* Au$_5$CaSi$_2$ (space group Immm, #71), -0.5% axial strain in the [010] direction: PBEsol volume 18.5 Å³/atom